Simulation summary

1. tetragonal RhCo$_{2}$Ni$_{2}$Al$_{5}$ [P4/mmm]: DFT-PBEsol (remark: without LO-TO splitting) top zone-centre optical mode 403 1/cm
2. monoclinic Nb$_{2}$V$_{2}$C$_{3}$ [C2/m]: MACE-MPA-0 (machine-learned potential) VRH shear modulus G 136.2 GPa, Young's modulus E in the Hill approximation 345.4 GPa, ν (Hill average) 0.268, longitudinal wave velocity of the polycrystalline aggregate 8.000 km s⁻¹, transverse wave speed c$_{T}$ in a polycrystalline solid 4.504 km s⁻¹, Θ$_{D}$ (elastic) 662.1 K
3. rhombohedral In$_{3}$Al$_{4}$As$_{4}$Bi$_{3}$ [R3m]: DFT-PBEsol computed E$_{g}$ 0.00 eV
4. Nb6MoPd [Cmmm], at 3 GPa: DFT-PBEsol N(E) within ~0.2 eV of E$_{F}$ 0.782 states/eV per atom